Computed values

α-arsenic(III) telluride, silver substituting for arsenic (Ag_As), on the 4i site with 6 Te neighbours at a mean 2.87 Å | r²SCAN+rVV10 (remark: the spin is unsure; this charge state isn't settled) | on-site magnetic moment of Ag in the -1 charge state, integrated over the PAW sphere: 0.10 μB
XeF2 adsorbed on bare hexagonal La2O3(0001), coverage 0.83 per nm², intact | rev-vdW-DF2//r²SCAN+rVV10 (remark: not checked against measurements; at best metastable, as a reacted form is lower in r2SCAN+rVV10) | adsorbate binding energy E_b (more negative = stronger binding): -0.46 eV
Ti adatom on Ir(110) | transition-state theory on r²SCAN+rVV10 with PBEsol's prefactor (remark: this method missed its lab check on barriers; the program warned about an electronic state; the slab's magnetism may be an artefact) | rate constant k_hop(25 °C) per path, second easiest direction: 4.6e-13 s⁻¹ | rate constant k_hop(100 °C) per path, second easiest direction: 4.2e-08 s⁻¹ | rate constant k_hop(250 °C) per path, second easiest direction: 0.019 s⁻¹ | rate constant k_hop(400 °C) per path, second easiest direction: 25 s⁻¹
4H-carborundum, fluorine–vacancy defect pair (F_i–V_Si), in its lowest form at each charge | HSE06 (remark: not checked against measurements) | variation in defect formation energy with Fermi level at the top of the valence band, charge state -2, isotropic volume change of -1.5%: 191 meV | variation in defect formation energy with Fermi level at the top of the valence band, charge state -2, isotropic volume change of +1.5%: -197 meV | formation energy at -2% (001) biaxial strain relative to the unstrained crystal, charge state -2, Fermi level at the valence band maximum: 185 meV | formation energy at +2% (001) biaxial strain relative to the unstrained crystal, charge state -2, Fermi level at the valence band maximum: -682 meV | change in defect formation energy at -1% strain under uniaxial stress along [100] for charge state -2, most favorable orientation, Fermi level at the VBM: -70 meV | change in defect formation energy at +1% strain under uniaxial stress along [100] for charge state -2, most favorable orientation, Fermi level at the VBM: -181 meV
amorphous In-Ga-Zn-O (In:Ga:Zn = 2:3:1), O atom (bonded to 3 Ga at 1.84 to 1.95 Å), defect-free, quenched sample 6 | r²SCAN with semicore states (remark: such values missed their lab check; a learned potential made the glass) | NQCC C_Q for ¹⁷O: 6.33 MHz
three-coordinated Si defect (2 × Si, 1 × O neighbors) near the interface of Si(001) with HfSiO4, 0.7 Å into the Si from interface 1, the upper (001) face of Si against HfSiO4, total charge 0, reaction: among the atoms of Si• + HCl, a step that breaks O-Hf and O-H and forms Si-H and Si-Cl | r²SCAN (remark: one path at one site in one model; a more direct path may be much lower; the start was held apart, and is no minimum; only H's modes are counted; not checked against measurements) | zero-point energy contribution to the forward reaction barrier for hydrogen (¹H): -0.158 eV | zero-point vibrational energy (ZPVE) correction to the forward barrier height, deuterium case: -0.112 eV | ΔE_ZPE,rev (H): -0.080 eV | change in reverse barrier height due to zero-point energy, D case: -0.056 eV | zero-point energy correction to the reaction energy, with hydrogen: -0.078 eV | zero-point vibrational energy (ZPVE) correction to the energy of reaction, deuterium case: -0.055 eV
amorphous GaZnO_x (Ga/Zn = 2/1), O atom (bonded to 2 Ga and 1 Zn; 2.96 Å from the defect) at an O vacancy holding one H (charge +1; as H on metal; the missing O was bonded to 2 Ga and 1 Zn; nearest metals Zn at 1.7 Å, Ga at 1.8 Å, Ga at 3.1 Å, Ga at 3.3 Å and Ga at 3.3 Å) | r²SCAN (remark: not checked against measurements; a learned potential made the glass; without the cell's charged background, about 0.2 eV higher per unit of positive charge; with the core hole its sign may differ) | initial-state O 1s binding energy relative to the average for oxygen in the defect-free film: 0.48 eV | O 1s binding energy shift in the initial-state approximation, relative to the same atom without the defect: -0.09 eV
P_Si–H complex near the Si(001)/HfO2 interface, 3.1 Å into the Si from interface 1, the upper (001) face of Si against HfO2 | r²SCAN (remark: one site in one model; one charge is only metastable; its depth differs with its charge; the same calculation in HSE06 missed its lab check) | defect level (+2/+1) above E_V of silicon: 1.96 eV | defect level (+2/0) above E_V of silicon: 0.95 eV | defect level (+1/0) above E_V of silicon: -0.06 eV | defect level (0/-2) above E_V of silicon: 1.41 eV